DFT results

Within r2SCAN+U+rVV10, HgFeCl2 in #12 is found to have a first-neighbor distance r(Fe–Cl) of 2.47 Å and a closest Hg–Hg contact distance of 3.51 Å. BaMnCl4 in I41/amd was studied in r2SCAN+U+rVV10 shifted to the HSE06 gap, where its long-wavelength refractive index equals 1.65, its ε∞ equals 2.71, its RI at 589 nm equals 1.67, its static electronic birefringence equals 0.033, its Δn(589 nm) equals 0.035 and its reciprocal dispersive power equals 42. Within r²SCAN, Rb3AgMo2O8 in P-3m1 is found to have a principal component of the electric field gradient at the silver site of -4.33 ×10²¹ V/m², a ηQ(Ag) of 0.00, a principal component of the electric field gradient at the molybdenum site of -4.48 ×10²¹ V/m², a ηQ(Mo) of 0.00, an abs(CQ) for Mo of 2.38 MHz and a highest ν_NQR(Mo) of 0.714 MHz. Y4PdC2 in Cmcm was studied in r²SCAN, where its saturation magnetic polarisation Js equals 0.14 T and its spin polarization of the density of states at the Fermi level equals 55 %. Within r²SCAN, TbNi2B2 in #15 is found to have a D(EF) of 0.44 per eV per atom. Within r²SCAN, La6AuZn5 in #71 is found to have an interband part of Im ε(ω) at a photon energy of 0.5 eV of 63, an interband part of Im ε(ω) at a photon energy of 0.75 eV of 30, an interband part of Im ε(ω) at a photon energy of 1 eV of 28, an interband part of Im ε(ω) at a photon energy of 1.25 eV of 33, an interband part of Im ε(ω) at a photon energy of 1.5 eV of 27 and an interband part of Im ε(ω) at a photon energy of 2 eV of 21. NbPd2Se3 in #11 was studied in r2SCAN+rVV10, where its ρ × λ (worst axis) equals 89.3 ×10⁻¹⁶ Ω m². ScHfGe4 in #38 was studied in r²SCAN, where its D(EF) equals 0.26 per eV per atom. Within r²SCAN, CaPtIn2 in #63 is found to have a reflectance trough wavelength of 540 nm and a reflectance R(λ_dip) of 47 %. Within r2SCAN+rVV10, CsHg2Cl5 in P21/m is found to have a first-neighbor distance r(Hg–Cl) of 2.33 Å and a first-neighbor distance r(Cs–Cl) of 3.50 Å. HfCo in Immm was studied in r²SCAN, where its plasma frequency equals 3.21 eV, its vF,rms equals 3.48 ×10⁵ m/s, its bulk resistivity × electron mean free path equals 18.0 ×10⁻¹⁶ Ω m², its lowest plasma frequency ωp equals 1.93 eV, its maximum plasma energy ħω_p equals 3.79 eV and its resistivity scaling figure of merit ρλ for the best axis equals 13.0 ×10⁻¹⁶ Ω m². BaMn2C2 in #139 was studied in r²SCAN, where its modulus of rigidity (G) equals 49.5 GPa, its Young's modulus equals 125 GPa, its Poisson's ratio σ equals 0.26, its D_calc equals 5.89 g/cm3, its bulk modulus equals 87.2 GPa and its universal elastic anisotropy index equals 2.2. NH4NaMnP2O7·3H2O in #9 was studied in r2SCAN+U, where its E_f equals -1.59 eV/atom. C4H14CuK2N6O8 in #14 was studied in r2SCAN+rVV10, where its first-neighbor distance r(O–H) equals 0.98 Å, its first-neighbor distance r(N–H) equals 1.01 Å, its first-neighbor distance r(C–O) equals 1.27 Å, its first-neighbor distance r(Cu–N) equals 1.95 Å and its first-neighbor distance r(K–O) equals 2.65 Å. Within r²SCAN, DyMoO4F in #14 is found to have a C46 of 4.7 GPa. Er2Si2O7 in #12 was studied in r²SCAN, where its Bader partial charge averaged over Er sites equals 2.27 e, its Bader partial charge averaged over Si sites equals 3.33 e and its Bader partial charge averaged over O sites equals -1.60 e. Rb3Pr3P4S16 in #2 was studied in r2SCAN+rVV10, where its hole effective mass at 30° from [1−1−1] equals 1.6 mₑ, its hole effective mass at 9° from [111] equals 5.2 mₑ and its hole effective mass at 22° from [01−1] equals 9.9 mₑ. Nb2Te in #12 was studied in r²SCAN, where its closest Nb–Nb contact distance equals 2.77 Å and its first-neighbor distance r(Nb–Te) equals 2.79 Å. Fr2Pb3I8 in #12 was studied in r2SCAN+rVV10, where its Bader partial charge averaged over Fr sites equals 0.84 e, its Bader partial charge averaged over Pb sites equals 1.02 e and its Bader partial charge averaged over I sites equals -0.59 e. CeCrSbO6 in #163 was studied in r2SCAN+U, where its calculated band gap equals 1.09 eV. ThHTeBr in #160 was studied in r2SCAN+rVV10 shifted to the HSE06 gap, where its long-wavelength refractive index equals 2.60, its ε∞ equals 6.74, its RI at 589 nm equals 2.86, its static electronic birefringence equals 0.138, its Δn(589 nm) equals 0.233 and its reciprocal dispersive power equals 6.1. NaTlLaCl5 in C2/c was studied in r2SCAN+rVV10, where its principal component of the electric field gradient at the lanthanum site equals 7.88 ×10²¹ V/m², its ηQ(La) equals 0.91, its abs(CQ) for La equals 39.3 MHz and its highest ν_NQR(La) equals 7.66 MHz. Within r2SCAN+rVV10, LaInBi3 in #11 is found to have a Bader partial charge averaged over La sites of 1.46 e, a Bader partial charge averaged over In sites of 0.19 e and a Bader partial charge averaged over Bi sites of -0.55 e. Within r2SCAN+rVV10, FrUSe3 in Pm-3m is found to have a D_calc of 7.08 g/cm3 and a heat of formation with spin-orbit effects included of -1.466 eV/atom. Ag3In5 in #193 was studied in r²SCAN, where its Bader partial charge averaged over Ag sites equals -0.36 e and its Bader partial charge averaged over In sites equals 0.21 e. Sc3Pd12Cu in P4/mmm was studied in r²SCAN, where its first-neighbor distance r(Pd–Cu) equals 2.72 Å, its closest Pd–Pd contact distance equals 2.72 Å and its first-neighbor distance r(Sc–Pd) equals 2.79 Å. Within r²SCAN, Hf3TiC2Se2 in #156 is found to have an interband part of Im ε(ω) at a photon energy of 0.5 eV of 42, an interband part of Im ε(ω) at a photon energy of 0.75 eV of 36, an interband part of Im ε(ω) at a photon energy of 1 eV of 34, an interband part of Im ε(ω) at a photon energy of 1.25 eV of 27, an interband part of Im ε(ω) at a photon energy of 1.5 eV of 23 and an interband part of Im ε(ω) at a photon energy of 2 eV of 11. Zr2Ag2Al in #65 was studied in r²SCAN, where its interband part of Im ε(ω) at a photon energy of 0.5 eV equals 63, its interband part of Im ε(ω) at a photon energy of 0.75 eV equals 36, its interband part of Im ε(ω) at a photon energy of 1 eV equals 31, its interband part of Im ε(ω) at a photon energy of 1.25 eV equals 30, its interband part of Im ε(ω) at a photon energy of 1.5 eV equals 26 and its interband part of Im ε(ω) at a photon energy of 2 eV equals 21. Within r²SCAN, La3Ni2Pd2Si4 in #71 is found to have a La 5d orbital occupancy per atom of 2.2, a band center ε_5d − EF of occupied La states of -2.39 eV, a La 4f orbital occupancy per atom of 0.2, a band center ε_4f − EF of occupied La states of -1.72 eV, a Ni 3d orbital occupancy per atom of 8.9 and a band center ε_3d − EF of occupied Ni states of -1.84 eV. Within r2SCAN+rVV10, LaMg3As3 in #148 is found to have a hydrostatic pressure coefficient of the energy gap of -11.6 meV/GPa, a calculated volume deformation potential of the band gap aV of 0.66 eV, a calculated slope of the minimum direct gap vs. ln(V/V0) of 0.01 eV and a bulk modulus of 57.0 GPa. Cs3Y2US6 in #12 was studied in r2SCAN+rVV10, where its saturation magnetic polarisation Js equals 0.099 T and its spin polarization of the density of states at the Fermi level equals 87 %. C8H5CoKO5 in #15 was studied in r2SCAN+rVV10, where its K 3p orbital occupancy per atom equals 6.0, its mean energy of the filled potassium 3p states measured from the valence band edge equals -13.92 eV, its Co 3d orbital occupancy per atom equals 7.2, its mean energy of the filled cobalt 3d states measured from the valence band edge equals -2.05 eV, its H 1s orbital occupancy per atom equals 0.6 and its mean energy of the filled hydrogen 1s states measured from the valence band edge equals -7.35 eV.